Crystal  Symmetry  System  Method  Remark  Result
monoclinic aluminum niobate  -  ε_[100] = +1%, uniaxial  HSE06@PBE  -  computed smallest direct gap 5.862 eV
AgZn$_{3}$  #187  (0001) in-plane biaxial strain of +1.2%  PBE+D4  -  average of the two in-plane principal stresses (tension taken as positive) 1.808 GPa
Ba$_{2}$SrTi$_{3}$O$_{9}$  #38  -  TPSS  doubtful: it includes the strain energy of another functional's geometry  ΔH$_{f}$ -3.21 eV per atom
Cu$_{2}$TlInSe$_{4}$  #82  -  PBEsol  doubtful: it includes the strain energy of another functional's geometry  ΔH$_{f}$ -0.30 eV per atom
MoCoSi  #216  -  PBEsol  -  B$_{0}$ 223 GPa
ordered Sc$_{0.5}$In$_{0.5}$N  #166  -  mBJ  -  directional harmonic mean hole mass ⟨1/m$_{h}$*⟩⁻¹ 0.485 m0
TiTaSiGe  #47  -  PBEsol  -  cell volume per atom 15.5 Å³ per atom
Dy$_{3}$Co$_{2}$Si$_{2}$  #57  -  PBE  -  unit-cell parameter a 5.523 Å; lattice constant b 7.604 Å; lattice parameter c 12.54 Å